Simulation summary

compound & symmetry & theory & shear modulus (Hill average) [GPa] & Young's modulus (Hill average) [GPa] & elastic constant C11 [GPa] & elastic constant C12 [GPa] & elastic constant C13 [GPa] & elastic constant C33 [GPa] \\
\hline
ScInN₂ & P4/mmm & SevenNet-l3i5 (machine-learned potential) & 96.71 & 245.4 & 323.6 & 106.8 & 114.2 & 275.6 \\
TaTi₂C₂Si & P6̄m2 & SevenNet-0 (machine-learned potential) & 90.86 & 237.6 & 317.1 & 139.2 & 159.4 & 301.6 \\